First-principles data

orthorhombic MnSiO3 (space group Pmma, #51) (at the lattice parameters of CuSiO3) was studied in PBEsol+DMFT, where its long-time d-shell moment in the paramagnet (maximum over sites) equals 4.820 Bohr magnetons and its maximum equal-time d-shell moment equals 4.838 Bohr magnetons.
Within PET-OMat-S (machine-learned potential), MgLaZn (space group P-62m) is found to have a ΔHf of -0.27 eV atom⁻¹.